Computed values

formula	system	theory	mean bond length from Bi to the ligand's carboxyl O [Å]	mean bond length from Bi to water [Å]	number of hydrogen bonds donated to the outer waters	number of hydrogen bonds accepted from the outer waters
dication [Bi(C4H5O6)(H2O)7]²⁺ in water	square antiprismatic, singlet, ligand bound by 1 carboxyl O, protonated at alcohol O ×2 and carboxyl O; ligand, in any protonation state: L-tartrate	B3LYP-D4/C-PCM with 12 explicit outer waters	2.547	2.533	11	6